Computed values

Task: estimate the DFT (PBEsol) result for a sheet of SnPtS4.
Answer: conduction band minimum below the vacuum level 4.9 eV

Task: estimate the DFT (PBE) result for Sm₂Cr₁₅Ga₂C₃ in #166.
Answer: ΔE_f 0.0 eV/atom

Task: estimate the r2SCAN meta-GGA result for AgCuAl₂ in #10 ((001) biaxial strain, ε = +2.4%) (remark: doubtful).
Answer: N(E_F) 0.273 states/eV per atom

Q: What does DFT (PBE) give for Ni₂Ti₂N₃F₃ in #146 ((0001) biaxial strain, ε = -1%)?
A: The lattice strain Δd/d_0 of the (0001) planes is 0.835 %.

Q: What does DFT-LDA give for Cs₂HgF₄ in #139 (remark: without LO-TO splitting)?
A: The maximum zone-center phonon frequency (no LO-TO splitting) is 379 1/cm.

Q: What does DFT (PBEsol) give for YSbTe4 in P-6m2 (at 3 GPa)?
A: The volume is 30 A^3/atom.

Q: What does DFT (PBEsol) give for Sc₂Ru₂AsP in #174?
A: The DOS within ~0.4 eV of E_F is 0.394 states/eV per atom.

Q: What does DFT (PBEsol) give for Sr2ZrPbO6 in Pmm2?
A: The calculated density is 6.443 g/cm3, the mean nearest-neighbor separation is 2.166 Å, the lattice parameter a is 4.148 Å, the unit cell dimension b is 8.310 Å, the cell parameter along the c axis is 4.259 Å and the mean Pb-site bond distance (CN = 5) is 2.108 Å.